DFT results

Q: What does rev-vdW-DF2 give for Cl loss from TiCl4* to give TiCl3* and Cl* on the Al-terminated (110) facet of Al3Ti already carrying 17.1 Al adatoms per nm² (surface cell area 1.4 nm²) (remark: DFT didn't follow the whole path)?
A: The titanium-chlorine distance in the activated complex (bond being broken) is 2.47 Å, the magnitude of the imaginary frequency at the transition state in the rigid-slab approximation is 26 cm-1 and the net Bader charge of the adsorbate at the transition state is -0.74 e.